Simulation summary

1. low-density non-crystalline InGaZnO$_{4}$ (mass density 5.53 g/cm³), H atom (neighbours Ga at 1.72 Å (which has 3 O), Ga at 1.72 Å (3 O), In at 2.43 Å (4 O); nearest O at 2.64 and 2.73 Å) at an O vacancy holding one H (charge +1; as H on metal; the missing O was bonded to 1 In and 2 Ga; nearest metals Ga at 1.8 Å, Ga at 1.8 Å, In at 2.2 Å, Zn at 3.4 Å and In at 3.4 Å): LAK on r2SCAN geometries (remark: such values missed their lab check, which had only other elements; a learned potential made the glass) ²H C_Q 0.078 MHz, EFG tensor asymmetry 0.34